First-principles data

Calculations on a surface Mo atom (bonded to 2 O and 10 Mo, and to N of the adsorbate; 1.1 Å below the adsorbate-free surface's top heavy atom) beside the adsorbed product of the step N2H4 → NHNH2* + H* (N2H4 dissociates at a bond to H) on 0.5 ML O(3-fold hollow)/Mo(110)-(2×1) (surface coverage 0.89 nm⁻²) with PBEsol ΔSCF on r²SCAN+rVV10 geometries (remark: the product may have lower forms) yield a BE(Mo 3d5/2) relative to the Fermi edge with single-line experimental calibration of 228.29 eV and a Mo 3d5/2 binding energy shift relative to the substrate peak of 0.39 eV.